Task: estimate the r2SCAN meta-GGA result for ThMnCuGe₂ in Cmme.
Answer: crystallographic density D_x 9.04 g cm⁻³, decomposition energy ΔE_d (compound minus competing phases) 32 meV/atom, atomization energy per atom 4.69 eV atom⁻¹ and total DOS at the Fermi energy 0.39 per eV per atom

Task: estimate the r2SCAN meta-GGA result for LaOsSi in P4/nmm.
Answer: G-modulus 44 GPa and E-modulus 110 GPa

Task: estimate the DFT (PBE) result for La₂ScAlO₆ in Fm3̄m.
Answer: crystallographic density D_x 6.08 g cm⁻³, decomposition energy ΔE_d (compound minus competing phases) 78 meV/atom and atomization energy per atom 6.79 eV atom⁻¹

Q: What does r2SCAN meta-GGA give for Zr2As in I4/mcm?
A: The crystallographic density D_x is 7.18 g cm⁻³, the decomposition energy ΔE_d (compound minus competing phases) is 62 meV/atom, the atomization energy per atom is 5.74 eV atom⁻¹ and the total DOS at the Fermi energy is 0.52 per eV per atom.